Simulation summary

Cr2Ga2Se5 in P-3m1, No. 164
functional: BEEF-vdW
formation energy: -0.49 eV per atom